DFT results

We ran r²SCAN ΔSCF on r²SCAN+rVV10 geometries on a surface Ti atom (bonded to 8 Si, and to F of the adsorbate; level with the adsorbate-free surface's top heavy atom) beside intact adsorbed hexafluoroacetylacetone (enol) on clean C54-TiSi2(001) (surface concentration Γ = 0.64 nm⁻²) (remark: its lab check passed, but had no case like this; the thin slab distorts; the surface is metastable, as it has a lower form; its calibration, in a metal, may not carry over) and found that its binding energy Eb of the titanium 2p3/2 level with respect to the Fermi energy after calibration to one experimental line is 453.89 eV.
When a Ti atom (bonded to 5 N at 2.05 to 2.16 Å and 1 Cl at 2.43 Å; bonded to the added Cl; in the electrode's outer plane) at interstitial Cl (2.3 Å into the amorphous HfO2 from the electrode's outer plane) in a stack of amorphous HfO2 between TiN(001) electrodes with 5.2 more O per nm² is calculated with LAK ΔSCF on r²SCAN geometries (remark: atoms' shifts narrowly missed their lab check; one small model of the interface; the stack has a lower, rebuilt form; includes a wider rearrangement of the stack), the binding energy of the titanium 2p3/2 core level from the Fermi energy, calibrated using one experimental line is 455.66 eV and the ΔEB(Ti 2p) relative to the electrode-interior average without the defect is 0.73 eV.
We ran r²SCAN ΔSCF on r²SCAN+rVV10 geometries on a surface Ti atom (bonded to 5 O, and to Br of the adsorbate; 0.5 Å below the adsorbate-free surface's top heavy atom) beside reacted HBr (split into Br (on Ti) and H (on O)) on pristine anatase TiO2(101) (surface concentration Γ = 0.86 nm⁻²) (remark: its lab check passed, but had no case like this; its calibration, in a metal, may not carry over; other products may be lower; less sure for a transition metal in a compound) and found that its Ti 2p3/2 binding energy (referenced to the vacuum level of the adsorbate-free surface, calibrated to one measured line) is 463.29 eV.
We ran r²SCAN ΔSCF on r²SCAN+rVV10 geometries on a surface Ti atom (bonded to 5 N, and to I of the adsorbate; 0.1 Å below the adsorbate-free surface's top heavy atom; one of 4 alike) beside intact adsorbed HfI4 on clean TiN(100) (surface concentration Γ = 0.86 nm⁻²) (remark: its lab check passed, but had no case like this; its calibration, in a metal, may not carry over) and found that its binding energy Eb of the titanium 2p3/2 level with respect to the Fermi energy after calibration to one experimental line is 454.75 eV.
We ran r²SCAN ΔSCF on a Ti atom (bonded to 1 O at 1.98 Å and 5 N at 2.04 to 2.20 Å; 3.1 Å from the defect's centre; in the electrode's outer plane) at C on O's site (0.8 Å outside the electrode's outer plane) in a stack of m-phase ZrO2(010) film between TiN(001) contacts with 5.5 added oxygen atoms per square nanometer (remark: atoms' shifts narrowly missed their lab check; one small model of the interface; includes a wider rearrangement of the stack; atoms move off their sites) and found that its binding energy of the titanium 2p3/2 core level from the Fermi energy, calibrated using one experimental line is 455.80 eV and its ΔEB(Ti 2p) relative to the electrode-interior average without the defect is 0.76 eV.
When a Ti atom (in ClTi; bonded to Cl, and to 3 Ru of the surface) of the adsorbed product of the step TiCl2* → TiCl* + Cl* (earlier: TiCl4 dissociates at its bond to Cl, then the fragment gives Cl to the face) on bare (0001)-oriented ruthenium surface (surface concentration Γ = 0.99 nm⁻²) is calculated with RPBE ΔSCF on r²SCAN+rVV10 geometries (remark: its lab check passed, but had no case like this; its calibration, in a metal, may not carry over; the product may have lower forms; less sure for a transition metal in a compound), the binding energy Eb of the titanium 2p3/2 level with respect to the Fermi energy after calibration to one experimental line is 454.16 eV.
When a Ti atom (in C6H23HfN6Ti; bonded to 5 N) of the adsorbed product of the step Hf-N-H* + Ti(NMe2)4 → Hf-N-Ti(NMe2)3* + HNMe2 (earlier: HfCl4 binds at N-H and loses Cl as HCl, then NH3 replaces the grafted group's Cl with NH2, releasing HCl (three times)) on β-Si3N4(0001) slab terminated by 6.0 NH2 and 6.0 NH per square nanometer of surface (surface concentration Γ = 0.67 nm⁻²) is calculated with r²SCAN ΔSCF on r²SCAN+rVV10 geometries (remark: its lab check passed, but had no case like this; its calibration, in a metal, may not carry over; the product may have lower forms; less sure for a transition metal in a compound), the Ti 2p3/2 binding energy (referenced to the vacuum level of the adsorbate-free surface, calibrated to one measured line) is 459.06 eV.
When a Ti atom (bonded to 3 N at 2.06 to 2.14 Å, 1 C at 2.08 Å and 2 O at 2.14 to 2.23 Å; bonded to the added C; in the electrode's outer plane that the polarization points towards) at interstitial C (1.4 Å outside the electrode's outer plane that the polarization points towards) in a stack of orthorhombic Hf0.5Zr0.5O2 between TiN(111) electrodes with 5.6 more O per nm² is calculated with PBEsol ΔSCF on r²SCAN geometries (remark: atoms' shifts narrowly missed their lab check; one small model of the interface; the oxide has a head-to-head domain wall; includes a wider rearrangement of the stack), the binding energy of the titanium 2p3/2 core level from the Fermi energy, calibrated using one experimental line is 455.26 eV, the ΔEB(Ti 2p) relative to the electrode-interior average without the defect is -0.34 eV, the initial-state contribution to the Ti 2p core-level shift relative to the mean line position inside the electrode without the defect is -0.32 eV and the final-state (FS) part of the titanium 2p photoemission shift from the average line inside the electrode before the defect is introduced is -0.02 eV.
When the mean line of the regular Ti atoms inside the electrode in a stack of metal-insulator-metal stack (amorphous HfO2, Ti3AlC(001) electrodes) is calculated with r²SCAN ΔSCF (remark: one small model of the interface), the binding energy of the titanium 2p3/2 core level from the Fermi energy, calibrated using one experimental line is 454.23 eV.
We ran PBEsol ΔSCF on r²SCAN+rVV10 geometries on a Ti atom (bonded to 4 Cl, and to O of the surface) of intact adsorbed TiCl4 on 0.25 ML O(fcc)/Ir(111)-(2×2) (surface concentration Γ = 0.98 nm⁻²) (remark: its lab check passed, but had no case like this; its calibration, in a metal, may not carry over; less sure for a transition metal in a compound) and found that its binding energy Eb of the titanium 2p3/2 level with respect to the Fermi energy after calibration to one experimental line is 455.58 eV.
We ran LAK ΔSCF on r²SCAN geometries on a Ti atom (bonded to 5 N at 2.01 to 2.15 Å; 3.0 Å from the defect's centre; in the electrode's outer plane) at C on O's site (2.7 Å into the amorphous SiO2 from the electrode's outer plane) in a stack of TiN(001)/a-SiO2/TiN(001) stack with 1.7 extra O atoms per nm² (remark: atoms' shifts narrowly missed their lab check; one small model of the interface; atoms move off their sites) and found that its binding energy of the titanium 2p3/2 core level from the Fermi energy, calibrated using one experimental line is 455.13 eV and its ΔEB(Ti 2p) relative to the electrode-interior average without the defect is 0.16 eV.